DFT results

When Al2YKSb2 (Pmm2, orthorhombic) (at a pressure of 3 GPa) is calculated with GGA-PBE (remark: doubtful), the electronic DOS in a window of about ±0.2 eV centered on the Fermi energy is 0.347 states/eV per atom. When GaInCu2Se4 (I-4, tetragonal) (-1.5% biaxial strain parallel to (100)) is calculated with GGA-PBEsol, the E_strain is 2.478 meV per atom and the mean in-plane stress (negative in compression) is -1.121 GPa.